Within r2SCAN+SOC, Al3Ca3PtSn2(10-10) surface (space group P-62m) (6.3 Å film) is found to have an E_vac − EF of 3.56 eV.